First-principles data

Crystal	Space group	Functional	Hole mass (harmonic mean over directions) [m_e]	Energy of mixing from Sc3YN4 and In3YN4 in the P21/m structure [meV/atom]
Sc<sub>5</sub>InY<sub>2</sub>N<sub>8</sub>	Pm, #6	DFT-PBEsol	0.426	16.80